Calculated properties

formula & symmetry & functional & principal EFG component V$_{zz}$ at the Y site [×10²¹ V/m²] & η of the EFG at Y & principal EFG component V$_{zz}$ at the Zn site [×10²¹ V/m²] & η of the EFG at Zn & abs(C$_Q$) for Zn [MHz] & highest ν$_{NQR}$(Zn) [MHz] \\
\hline
tetragonal YZn$_2$Ge & P4/mmm, #123 & DFT (r2SCAN) & 2.08 & 0.00 & -2.36 & 0.98 & 6.98 & 1.85 \\